We ran hybrid DFT (HSE06) on chromium niobate (No. 65) (uniaxial strain ε = +0.75% along [010]) and found that its net magnetic moment μ is 0.5 μB/atom.

When Ge<sub>3</sub>Si<sub>2</sub>C (No. 44) is calculated with DFT (PBE), the density of states within about 0.2 eV of the Fermi energy is 0.051 states/eV per atom.

When Ni<sub>3</sub>RuGe<sub>3</sub>Si (No. 6) (+2.4% (001) biaxial strain) is calculated with SevenNet-0 (machine-learned potential) (remark: doubtful: it relaxed to a cell whose proportions differ from the given one's by over 8%), the atomic volume is 14 A^3/atom.

We ran DFT (r2SCAN) on ZnMn<sub>3</sub>N (No. 221) (-3% (001) biaxial strain) and found that its density of states within about 0.2 eV of the Fermi energy is 0.600 states/eV per atom, its electron spin polarization in an energy window around E<sub>F</sub> is -24.19 % and its highest spin magnetic moment among all atomic sites is 2.831 μB. When unstrained ZnMn3N (cubic, Pm-3m) is measured, the ordered moment is 1 μB (for Mn, 4.2 K, Mn II site).

When zirconium trichloride (No. 193) (-3.6% (10-10) biaxial strain) is calculated with DFT (LDA) (remark: doubtful: the average over energy may be far from the value at the Fermi level itself, and can even change the other way), the density of states within about 0.2 eV of the Fermi energy is 0.334 states/eV per atom.

We ran DFT (r2SCAN) on SnGe<sub>4</sub>Si<sub>7</sub> (No. 8) (uniaxial strain ε = +2.25% along [010]) and found that its CBM effective mass is 0.32 m₀.

When a 2D sheet of ordered SnS<sub>1.5</sub>Se<sub>0.5</sub> is calculated with HSE06@PBE, the calculated band gap is 1.8 eV.

We ran HSE06@PBE on ordered Mg<sub>0.5</sub>Zn<sub>0.5</sub>O (No. 8) and found that its calculated band gap is 3.9 eV. Experimentally, Mg0.5Zn0.5O (alloy) has a band gap of 4.5 eV (film, metastable solid solution).

We ran DFT (PBE) on RuCo2Al (Fm-3m) and found that its atomic volume is 13 A^3/atom.

When Co3NiSi8 (Pm-3m) (+0.8% uniaxial strain along [001]) is calculated with GFN1-xTB (tight binding), the atomic volume is 14 A^3/atom.

When ZrNb<sub>4</sub>N<sub>5</sub> (No. 166) (constrained to the Hf<sub>4</sub>ZrN<sub>5</sub> lattice) is calculated with DFT (PBE), the density of states within about 0.2 eV of the Fermi energy is 0.470 states/eV per atom.

We ran PBE+D3(BJ) on InSbSe<sub>2</sub>Te (No. 160) (remark: without LO-TO splitting) and found that its maximum zone-center phonon frequency (no LO-TO splitting) is 186 cm-1.